CH3CCHCCH3 adsorbed on Al-terminated Ni2Al3(10-11) by rev-vdW-DF2 → shortest bond from adsorbate C to surface Al 2.04 Å, longest C-C bond length within the adsorbate 1.53 Å
reaction ZrI* + H* → Zr* + HI* on Si-terminated ZrSi2(021) (axes c < a < b) by optB88-vdW//rev-vdW-DF2 (remark: this method puts whole depositions too far uphill) → reaction energy (each species adsorbed separately) 2.45 eV
vacancy-compensated Y-doped Pca2₁ Hf0.25Zr0.75O2, Y on 6.25% of cation sites and vacancies on 1.56% of O sites, stress-free cell, one SQS of composition Zr23Hf7Y2O63, uniform +P to -P reversal, polar ↔ spacer layers by GGA-PBEsol (remark: the same calculation in r2SCAN+rVV10 missed its lab check; real films switch at far lower fields) → intrinsic coercive field from the path's steepest slope (forward) 8.8 MV/cm, intrinsic coercive field from the path's steepest slope (backward) 6.9 MV/cm
Ga-Zn-O in the amorphous phase (Ga:Zn at. ratio 1:2), Zn atom (bonded to 4 O; 2.72 Å from the defect) at an O vacancy holding two H (charge +2; as one H on metal and a hydroxyl; the missing O was bonded to 2 Ga and 1 Zn; nearest metals Ga at 1.9 Å, Ga at 1.9 Å, Ga at 2.9 Å, Zn at 3.0 Å and Zn at 3.3 Å) by r2SCAN meta-GGA (remark: not checked against measurements; a learned potential made the glass; without the cell's charged background, about 0.2 eV higher per unit of positive charge; with the core hole its sign may differ) → initial-state Zn 1s binding-energy shift (relative to its element's mean in the defect-free film) 0.37 eV, initial-state Zn 1s binding-energy shift (relative to the same atom without the defect) 0.01 eV
wurtzite Zn0.67Mg0.33O with Sr on 16.7% of the cation sites, stress-free, one quasi-random Zn24Mg16Sr8O48 cell by r2SCAN+rVV10 (remark: the same calculation in HSE06 missed its lab check) → theoretical band gap (counting any defect levels) 2.3 eV
amorphous In-Ga oxide (In:Ga = 2:1), O atom (bonded to 2 In and 2 Ga; 3.33 Å from the defect) at an O vacancy holding one H (charge +1; as H on metal; the missing O was bonded to 4 In; nearest metals In at 2.1 Å, In at 2.1 Å, In at 2.4 Å, In at 2.5 Å and Ga at 3.4 Å) by HSE06 on r2SCAN geometries (remark: such values missed their lab check; a learned potential made the glass) → quadrupole coupling C_Q of ¹⁷O 3.58 MHz
rutile titanium(IV) oxide, gold-on-titanium substitution (Au(Ti)), charge -3, atom: O with 2 Ti at 1.86 Å and 1 Au at 2.09 Å, 2.1 Å from the defect by PBEsol ΔSCF on r2SCAN geometries (remark: such values missed their lab check) → core-level O 1s binding-energy shift (relative to the perfect crystal) 0.39 eV
SiO2/Si(111), Si atom (bonded to 4 O at 1.59 to 1.64 Å; 4.0 Å from the defect's centre; 2.2 Å into the amorphous SiO2 from the interface) at an O dangling bond (backed by one Si) (charge 0; spin moment 1 μB; 4.2 Å into the amorphous SiO2 from the interface) in a stack by PBEsol ΔSCF on HSE06 geometries (remark: atoms' shifts narrowly missed their lab check; one small model of the interface; atoms move off their sites; the defect has rebonded away from its first site; the frozen core made Si's shifts 12% too large in test molecules) → initial-state part of the Si 2p shift (relative to the same atom without the defect) 0.18 eV, final-state (screening) part of the Si 2p shift (relative to the same atom without the defect) 0.04 eV